DFT results

Sr at infinite dilution in Hf2NbC2 in C2/c, monoclinic was studied in GGA-PBEsol, where its solution energy of Sr on the Hf site equals 3.61 eV, its heat of solution of strontium on the hafnium sublattice at the solubility limit equals 3.61 eV and its change in supercell volume on replacing one hafnium atom with strontium equals 8.1 Å^3.